amorphous-phase Ga₂O₃, O atom (bonded to 3 Ga at 1.81 to 1.88 Å), defect-free, quenched sample 2 by LAK on r2SCAN geometries (remark: such values missed their lab check; a learned potential made the glass) => ¹⁷O quadrupole coupling constant (C_Q) 4.77 MHz
amorphous-phase In₂O₃, In atom (neighbours O at 2.09, 2.14, 2.19, 2.19 and 2.64 Å; H at 1.85 Å; nearest metal In at 3.12 Å; 1.85 Å from the defect) at an O vacancy holding one H (charge +1; as H on metal; the missing O was bonded to 3 In; nearest metals In at 1.6 Å, In at 2.2 Å, In at 2.4 Å, In at 3.1 Å and In at 3.8 Å) by DFT (r2SCAN) (remark: such values missed their lab check, which had only other elements; a learned potential made the glass; includes a lasting rearrangement of the glass) => quadrupole coupling constant C_Q of ¹¹⁵In -210 MHz, quadrupole asymmetry parameter η 0.61
bare Ir(111), surface Ir atom (bonded to 9 Ir, and to Ta of the adsorbate; 0.1 Å above the adsorbate-free surface's top heavy atom) beside the adsorbed product of the step TaCl5 → TaCl4* + Cl*, coverage 0.98 per nm² by PBEsol ΔSCF on r2SCAN+rVV10 geometries (remark: its lab check passed, but had no case like this; the product may have lower forms) => Ir 4f7/2 BE (vs. E_F, one-point calibration to experiment) 60.64 eV, iridium 4f7/2 core-electron binding energy shift (ΔCEBE) from the same level in the substrate -0.16 eV
Si, Mnᵢ, net spin 5 μB at charge +2 and 4 μB at charge +1 by DFT (r2SCAN) (remark: such values missed their lab check) => reorganisation energy λ for q = +2, starting at the q = +1 equilibrium geometry 0.07 eV, Huang–Rhys factor in charge state +2, starting from the geometry of charge state +1 2.6, effective phonon frequency ħΩ for charge state +2 in the +2/+1 configuration coordinate diagram 25 meV, reorganisation energy λ for q = +1, starting at the q = +2 equilibrium geometry 0.06 eV, Huang–Rhys factor in charge state +1, starting from the geometry of charge state +2 2.5, effective phonon frequency ħΩ for charge state +1 in the +2/+1 configuration coordinate diagram 26 meV
reaction SiBr3I* → SiBr2I* + Br* on Si-terminated ZrSi2(021) (axes c < a < b) by harmonic transition-state theory on optB88-vdW//rev-vdW-DF2 (remark: the same calculation in rev-vdW-DF2 missed its lab check on barriers; the path may rise further; only an estimate, as no saddle converged) => log10(k_1/s⁻¹), forward step, T = 200 °C 11.9, log10(k_1/s⁻¹), forward step, T = 300 °C 11.9, log10(k_1/s⁻¹), forward step, T = 400 °C 12.0, lg(k_rev/s⁻¹) at 300 °C, site-normalised, unit coverages -2.1, log10 of the reaction probability per gas-surface collision at 300 °C 0.0
Bi-doped polar orthorhombic ZrO₂ (Pca2₁) with Bi on 18.8% of cation sites and charge-compensating vacancies on 4.69% of O sites, stress-free, one quasi-random Zr26Bi6O61 cell, single domain, axis 1 the long one and 3 along the polarization as counted from fluorite by hybrid DFT (HSE06) (remark: not checked against measurements; a more distorted form of the stress-free polar phase is lower) => effective piezoelectric coefficient d33,f of a clamped film along c -2.54 pm/V
interstitial Mo in amorphous Si₂N₂O, charge +2, Fermi level at mid-gap, mean over cells' lowest sites by DD-PBE0 on r2SCAN geometries (remark: not checked against measurements; a learned potential made the glass; the guest binds to a flaw of the glass in some cells) => solution energy relative to an isolated Mo atom -1.47 eV
polar orthorhombic (Pca21) HfO2 with Sn on 3.12% of the cation sites and uncompensated vacancies on 1.56% of the O sites, stress-free, one quasi-random Hf31SnO63 cell, uniform polarization reversal with the polar and spacer layers swapping roles by r2SCAN+rVV10 (remark: this method missed its lab check; another path to the same state is lower; real films switch at far lower fields) => intrinsic coercive field from max. dE/dP along the path, forward switching 16.3 MV/cm, intrinsic switching field from the maximum slope of the energy path, backward 14.0 MV/cm